First-principles data

## SnNbS4 (P2/m), 2D slab, layer number N = 1
PBE+D3(BJ) results
formation energy: -0.67 eV per atom

## W5Ge2Si8 (I4mm)
DFT (PBEsol) results
formation energy: -0.35 eV per atom

## Ni2FeO4 (Fd-3m)
rSCAN results
remark: doubtful: it includes the strain energy of another functional's geometry
formation energy: -1.00 eV per atom

## NiZrSi2 (Pmn2_1)
DFT (PBEsol) results
remark: doubtful: it includes the strain energy of another functional's geometry
formation energy: -0.72 eV per atom

## BiSbTe3 (P2/m)
DFT-LDA results
remark: doubtful: it includes the strain energy of another functional's geometry
formation energy: -0.17 eV per atom

## Si2GeN4 (Imma)
rSCAN results
remark: doubtful: it includes the strain energy of another functional's geometry
formation energy: -0.69 eV per atom

## zirconium silicon sulfide (P4/nmm)
PET-OMAD-S (machine-learned potential) results
formation energy: -1.35 eV per atom

## AlTiO3 (R3c)
DFT (PBEsol) results
formation energy: -2.95 eV per atom

## WTa (Cmmm)
DFT (PBE) results
formation energy: -0.05 eV per atom

## ordered BeBr1.5Cl0.5 (Cm)
rev-vdW-DF2 results
formation energy: -1.33 eV per atom

## Ni7Pt (C2/m)
AM05 results
remark: doubtful: it includes the strain energy of another functional's geometry
formation energy: -0.03 eV per atom

## Ta2NbC3 (P-3m1)
DFT (PBE) results
remark: doubtful: it includes the strain energy of another functional's geometry
formation energy: -0.67 eV per atom